When the point defect Al_{Ga} in La3Ga4Cl in I4/mcm (substitution level 1/16) is calculated with DFT (r2SCAN), the density of states within about 0.4 eV of the Fermi level is 0.352 states/eV per atom.